Simulation summary

Within r2SCAN+rVV10, Rb3Lu3Te2S4 (R-3m) is found to have a magnetization M of 0.00 μB/atom.
Cr<sub>2</sub>O<sub>6</sub>Ta (P2<sub>1</sub>, monoclinic) was studied in r2SCAN+U+rVV10, where its magnetization M equals 0.56 μB/atom.
Within PBE, Cs<sub>2</sub>GeMgS<sub>4</sub> (C2, monoclinic) is found to have a magnetization M of 0.00 μB/atom.
Within r2SCAN+U, FeLaO<sub>3</sub>Sr (R-3m, rhombohedral) is found to have a magnetization M of 0.00 μB/atom.
As4S7 (P1) was studied in r2SCAN+D4, where its magnetization M equals 0.00 μB/atom.
Ni<sub>2</sub>Te (Cmcm, orthorhombic) was studied in r2SCAN+rVV10 (remark: the magnetic order is undecided), where its magnetization M equals 0.00 μB/atom.
Within r2SCAN+rVV10, Cs2Sn2O3 (I213) is found to have a magnetization M of 0.00 μB/atom.
Within r2SCAN+U, CdNi<sub>2</sub>O<sub>6</sub>Te (R3, rhombohedral) is found to have a magnetization M of 0.00 μB/atom.
Within HSEsol, CsTlGe2Br6 (R3m) is found to have a magnetization M of 0.00 μB/atom.
Os2O5 (C2/c) was studied in r2SCAN, where its magnetization M equals 0.00 μB/atom.
Within r2SCAN, Na4W5O16 (I4/mmm) is found to have a magnetization M of 0.00 μB/atom.
F<sub>6</sub>Li<sub>2</sub>MgSr (R3, rhombohedral) was studied in HSE06, where its magnetization M equals 0.00 μB/atom.